Computed values

1. α-BeO, boron-on-beryllium substitution, orientational average, B in an off-center position, net defect charge -1, free-carrier scattering omitted: r²SCAN + T-matrix and Boltzmann transport (remark: this method missed its lab check on dopants that give free carriers; the defect's scattering is probably a little low) defect density required to reduce the lattice thermal conductivity by 10% at 300 K 5.1e+18 per cm³, defect density required to reduce the lattice thermal conductivity by 50% at 300 K 5.5e+19 per cm³
2. H-terminated Ge(111) (one H per surface Ge atom), etch step (*Ge)GeH3 + H(g) → *Ge• + GeH4(g) (H• breaking the last Ge-Ge back bond; once the site has reacted with 2 H2), cell area 1.25 nm²: RPBE//r²SCAN+rVV10 (remark: r2SCAN+rVV10 missed its lab check on barriers; no saddle was found; semilocal DFT tends to lower or remove radicals' barriers) effective barrier (largest energy rise from an earlier to a later state along the pathway, including desorption) 0.00 eV
3. TiSi (110) surface in Pnma, #62, outer planes as cut: Ti/Ti/Si/Si at depths of 0.0/0.5/0.9/1.2 Å, axes: 6.5 × 3.6 × 5.0 Å: optB88-vdW//rev-vdW-DF2 (remark: not checked against measurements) surface energy (at mid-range chemical potentials) 2.4 J/m²
4. GeAsSe in Pnna, #52, nickel interstitial, under the most favourable growth conditions for the dopant, Δμ_Ni = -0.64 eV relative to the elemental phase: r²SCAN+rVV10 with HSE06 band edges (remark: a lower state may be missing; the defect may not keep this charge in a larger cell; not checked against measurements) formation energy at the VBM for charge state +3 0.73 eV
5. amorphous HfO2 on an amorphous InGaZn4O7 substrate, O atom (bonded to 3 Zn at 1.95 to 2.13 Å and 1 In at 2.18 Å; 5.5 Å into the amorphous InGaZn4O7 from the interface) in a stack: HSE06 ΔSCF (remark: atoms' shifts narrowly missed their lab check; one small model of the interface) ΔEB(O 1s) referenced to the average line position inside the a-InGaZn4O7 layer 0.04 eV
6. gaseous AlH(CH3)2, 10 Pa in 100 Pa N2: r²SCAN-D4//PBE0-D3(BJ) (remark: not checked against measurements) log10 of the thermodynamic equilibrium fraction of formula units found as monomers at T = 100 °C -4.1, log10 of the thermodynamic equilibrium fraction of formula units found as monomers at T = 200 °C -1.8, log10 of the thermodynamic equilibrium fraction of formula units found as monomers at T = 300 °C -0.4, log10 of the thermodynamic equilibrium fraction of formula units found as monomers at T = 400 °C 0.0
7. clean Cu(111), surface Cu atom (bonded to 9 Cu, and to Cl of the adsorbate; level with the adsorbate-free surface's top heavy atom; one of 3 alike) beside reacted SiMe2Cl2 (split into C2H6ClSi (on Cu) and Cl (on Cu)), at a coverage of 1.14/nm²: r²SCAN ΔSCF on r²SCAN+rVV10 geometries (remark: its lab check passed, but had no case like this; other products may be lower) Cu 2p3/2 BE (vs. EF, one-point calibration to experiment) 932.60 eV, copper 2p3/2 core-electron binding energy shift (ΔCEBE) from the same level in the substrate -0.20 eV, initial-state component of the Cu 2p3/2 binding energy shift with respect to the substrate line -0.33 eV, final-state (screening) contribution to the Cu 2p3/2 binding energy shift from the substrate line 0.13 eV
8. gas-phase dissociation MeOH → OCH3 + H, parent molecule: methanol: B2GP-PLYP-D3(BJ)//ωB97X-D3(BJ) (remark: not checked against measurements) 0 K bond dissociation energy 4.33 eV
9. rutile TiO2 with 2 Ti replaced by Al and 1 oxygen vacancy in a supercell of 8 formula units, film orientation: (110), biaxial strain: 0%, space group: Cm, configuration: lowest in energy found, axes: ideal rutile cell with a ≤ b: r²SCAN+rVV10 (remark: this method missed its lab check; r2SCAN+rVV10 missed a lab check of how strain shifts anatase's soft mode; undoped rutile TiO2 comes out much too soft) wavenumber of the soft transverse optical phonon polarised along a 275 cm-1, soft phonon frequency for polarization along b 275 cm-1, polar soft-mode frequency ωSM along c 131 cm-1, soft-mode dielectric strength normalised to the sum over all polar phonons (E ∥ a) 0.15, fractional soft-mode contribution to ε_ion along b 0.15, soft-mode fraction of the ionic dielectric constant along c 0.22
10. Si–Si hydrolysis of Si(SiH3)(OH)2-SiH3 (silicon cluster model, aqueous, NH3-assisted), extra explicit waters: 3, etchant: 1 M, mechanism: associative: ωB97M-V/SMD//B3LYP-D4 (remark: this method missed its lab check; in ωB97M-V/SMD it lies below a neighboring minimum, so is no barrier from that side) G_TS2 − ΣG(isolated reactants) at 25 °C (cleavage of the Si–Si bond and transfer of H) 41.3 kJ mol⁻¹
11. Si0.5Ge0.5(100)-(2×1), with one H on each dimer atom, reacted AlMe2(OiPr) (inserted into a surface Ge-Si bond), coverage 0.82 per nm²: r²SCAN on r²SCAN+rVV10 geometries (remark: one random arrangement of the alloy; other products may be lower) adsorption-induced vacuum level shift ΔE_vac (relative to the surface without adsorbate) -0.35 eV
12. CHCC(a) → CH(a) + C2(a), RhAl(110), Al/Rh termination: RPBE//rev-vdW-DF2 forward activation barrier from the adsorbed reactant 1.35 eV
13. gas-phase dissociative electron attachment e⁻ + RhMeCl2 → RhCl2 + CH3⁻: PBE0-D3(BJ)//ωB97X-D3(BJ) (remark: not checked against measurements; a ground state's spin is unsure) thermochemical threshold at 0 K 2.01 eV
14. one K atom on a free-standing 1H-MoSe2 sheet with an isolated Mo vacancy: rev-vdW-DF2 on r²SCAN+rVV10 geometries (remark: the same calculation in r2SCAN+rVV10 missed its lab check) binding energy at the most stable site, relative to the free atom (positive = bound) 2.67 eV, energy of the transition state for crossing the sheet, with the free atom as zero -0.32 eV, energy at the most stable site relative to an adatom on the pristine sheet -1.40 eV, ΔETS for passing through the sheet (ref. adatom on pristine sheet) 0.95 eV
15. bare α-Al2O3(0001), ordered monolayer of the phosphonic acid C12H11O3P (R-PO(OH)2 → RPO3H* + H*, R = biphenyl-4-yl, H* on a surface anion), 2.56 molecules per nm², 1 per cell: rev-vdW-DF2 (remark: not checked against measurements; protons moved, so the layer isn't quite the equation's product; includes a rearrangement of the surface) monolayer formation energy per molecule from the uncoated substrate and the vapor (negative values favorable) -4.74 eV, SAM formation energy per area vs the unfunctionalized surface and gas-phase precursor (favorable when negative) -12.1 eV/nm²
16. gaseous MoCp2(NH2)2, name: diamidobis(cyclopentadienyl)molybdenum: ωB97M-V//ωB97X-D3(BJ) multiplicity of the most stable spin state 1
17. acid hydrolysis of the Si–C bond in the low-k organosilicate cluster model Si(CH3)2(OH)-CH3 by aqueous H3O⁺, 3 additional explicit water molecules, 1 M etchant, dissociative pathway: ωB97M-V/SMD//B3LYP-D4 (remark: this method missed its lab check; in ωB97M-V/SMD it lies below a neighboring minimum, so is no barrier from that side; probably too high, as the hydronium must stay beside the bond) ΔG(separated reactants → TS2) at 25 °C (H transfer) 111.2 kJ mol⁻¹
18. N on O's site in amorphous InGaZnO4 of low density (5.53 g/cm³), at an O site originally bonded to Ga at 1.88 Å, Zn at 1.96 Å, Zn at 2.03 Å, Zn at 2.12 Å: DD-PBE0 (remark: a learned potential made the glass; not checked against measurements, and a related check on crystals missed; a single hole may be bound too weakly; one site in one model; includes a lasting rearrangement of the glass) (0/+1) thermodynamic transition level below the conduction band edge 0.81 eV, (−1/0) thermodynamic transition level below the conduction band edge 1.58 eV, (0/+1) thermodynamic transition level above the valence band edge 2.65 eV, (−1/0) thermodynamic transition level above the valence band edge 1.88 eV
19. Si atom inserted into amorphous Ti42Si8N50, optimized from starting points in the largest free-volume pockets, avg. over sites: RPBE on r²SCAN geometries (remark: the same calculation in r2SCAN missed its lab check; a learned potential made the glass; other atoms move most in some hops; the glass settled further at some sites; single hops understate the barrier to diffusion) smallest single-jump activation barrier 0.92 eV, solution energy at the easiest hop's saddle against bulk Si 1.52 eV
20. clean (100) surface of TiN, (2,4-dimethylpentadienyl)(ethylcyclopentadienyl)ruthenium adsorbed on a full inhibitor layer of bis(dimethylamino)dimethylsilane (bound by SiMe2(NMe2)2 → SiC4H12N* + C2H6N*; 1.1 per nm²), less one molecule per cell,, surface cell area 1.78 nm²: rev-vdW-DF2//r²SCAN+rVV10 (remark: not checked against measurements; its electronic state is in doubt) adsorption energy of the intact molecule, negative when bound -0.99 eV
21. the second transition state in the aqueous cleavage of the In-O bond of In(OH)2(H2O)-OSn(OH)3 (a cluster model of an oxide of In, Ga, Zn or Sn, such as IGZO or ITO) by H2O2 (keeping its O-O bond), 3 further explicit waters, etchant at 1 mol/L, a path on which the metal first binds the new group; at this point: 2 H transfers: B3LYP-D4/C-PCM internuclear distance of the scissile In–O bond to the leaving group 2.184 Å, magnitude of the imaginary wavenumber 1197 cm-1
22. the gas-phase dissociative ionization e⁻ + InOCl → InCl + O⁺ + 2 e⁻: PBE0-D3(BJ)//ωB97X-D3(BJ) (remark: not checked against measurements) thermochemical threshold at 0 K 15.90 eV
23. the reactant complex of the gas-phase reaction Hf(CH3O)(MeCp)2(CH3) + C6H5OH → Hf(OC6H5)(CH3O)(MeCp)(CH3) + MeCpH, singlet; second reactant: a molecular model of a phenolic hydroxyl; surface modeled: an oxidised carbon mask, or a resist; MeCpH: 1-methylcyclopentadiene: PW6B95-D3(BJ)//ωB97X-D3(BJ) (remark: not checked against measurements) ΔH(298 K) relative to separated reactants -40.8 kJ mol⁻¹
24. a-HfO2 (6.7 OH/nm²), reaction C5H13O2Si* + H* → C3H8 + C2H6O2Si* at a full inhibitor layer of trimethoxy(propyl)silane (bound by Si(nPr)(OMe)3 + H* → SiC5H13O2* + CH4O; 2.5 per nm²), surface cell area 1.19 nm²: r²SCAN+rVV10 (remark: one patch of a glass that a learned potential made) atoms-in-molecules (AIM) charge of the reacting O atom at the transition state -1.31 e, atoms-in-molecules (AIM) charge of the reacting H atom at the transition state 0.11 e, atoms-in-molecules (AIM) charge of the reacting Si atom at the transition state 3.21 e, atoms-in-molecules (AIM) charge of the reacting C atom at the transition state -0.25 e
25. gas-phase reaction Zn(acac)2(NH3) → Zn(acac)2 + NH3, acac: acetylacetonato: a collision-limit estimate on ωB97M-V//PBE0-D3(BJ) (remark: not checked against measurements) log10 of the upper-bound first-order rate constant (s⁻¹) in the high-pressure limit at 200 °C 12.1, log10 of the upper-bound first-order rate constant (s⁻¹) in the high-pressure limit at 300 °C 12.7
26. ZrCd in P4/nmm, #129: PBEsol + Boltzmann transport with electron-phonon scattering (remark: the same calculation in r2SCAN missed its lab check on Hall coefficients for a constant mean free path) weak-field ordinary Hall coefficient at 295 K with the magnetic field along the a axis 5.63 ×10⁻¹⁰ m³/C, ordinary part of the weak-field Hall coefficient at 295 K for H//c (RH < 0 if electron-like) 0.985 ×10⁻¹⁰ m³/C, directionally averaged low-field Hall coefficient R0 at T = 295 K 4.08 ×10⁻¹⁰ m³/C, Hall mobility μH limited by electron-phonon scattering (T = 295 K, from orientationally averaged quantities) 16 cm2/V·s
27. gaseous RuF2(NH2), name: amidodifluororuthenium: B2GP-PLYP-D3(BJ)//ωB97X-D3(BJ) (remark: not checked against measurements; a ground state's spin is unsure; spin-contaminated) vertical ionization energy 9.34 eV, adiabatic ionization energy (AIE) 9.09 eV
28. TiN(001)/a-HfO2/TiN(001) stack with 5.2 extra O atoms per nm², Ti atom (bonded to 6 N at 2.11 to 2.15 Å; 4.3 Å into the electrode from the electrode's outer plane) in a stack: r²SCAN ΔSCF (remark: atoms' shifts narrowly missed their lab check; one small model of the interface; the stack has a lower, rebuilt form) Ti 2p3/2 BE (vs. EF, calibrated to one measured line) 455.07 eV, relative Ti 2p binding energy (mean line inside the electrode set to zero) 0.01 eV
29. clean W(110), tetrakis(dimethylamido)hafnium adsorbed on a full inhibitor layer of benzenethiol (bound by PhSH → C6H5* + S* + ½ H2; 2.0 per nm²), less one molecule per cell,, surface cell area 1.48 nm²: rev-vdW-DF2//r²SCAN+rVV10 (remark: not checked against measurements) adsorption energy of the intact molecule, negative when bound -1.33 eV
30. AuAl2 in Fm-3m, #225, nitrogen interstitial, 1 bar N2 atmosphere, in the absence of compound formation: RPBE on rescaled r²SCAN geometries (remark: not checked against measurements) log₁₀ solubility of N (N/host atomic ratio) at 100 °C -26.3, log₁₀ solubility of N (N/host atomic ratio) at 400 °C -16.1, log₁₀ solubility of N (N/host atomic ratio) at 800 °C -11.3
31. Al(111) slab, initially bare, with H surface coverage of 1.2 atoms per square nanometre, removal of one surface atom as Al(g), 0.83 nm² supercell: RPBE//r²SCAN+rVV10 (remark: not checked against measurements; an upper bound) removal energy at the easiest site found, with any ligands taken from the surface 3.44 eV
32. the reaction RuO3(OH)* → RuO3* + OH* on Ru(10-11): harmonic transition-state theory on optB88-vdW//rev-vdW-DF2 (remark: the same calculation in rev-vdW-DF2 missed its lab check on barriers; a bond is so stretched that an adsorbate may be little more than its pieces) log10 of the rate constant of the forward reaction in s⁻¹ at 200 °C 9.3, log10 of the rate constant of the forward reaction in s⁻¹ at 300 °C 10.1, log10 of the rate constant of the forward reaction in s⁻¹ at 400 °C 10.6